Computed values

crystal & symmetry & system & theory & remark & substitutional energy [eV] \\
\hline
Sc$_{4}$SiTe$_{3}$ & P2/c, no. 13 & Se$_{Te}$ defect (site 1 of 3), 1 in 12 & MACE-MPA-0 (machine-learned potential) & - & -0.90 \\
IrHf$_{2}$ & Fd-3m, no. 227 & Nb$_{Hf}$ defect (6-fold site), 1 in 16 & HSE & doubtful: it includes the strain energy of another functional's geometry & 0.54 \\
silica (SiO$_{2}$) & C2/m, no. 12 & As$_{O}$ defect (site 8 of 8), 1 in 24 & SCAN+rVV10 & doubtful: it includes the strain energy of another functional's geometry & 6.56 \\
Al$_{3}$AgSc$_{4}$ & Pmmm, no. 47 & La$_{Sc}$ defect (next to 8 Al), 1 in 16 & GGA-PBEsol & - & 0.81 \\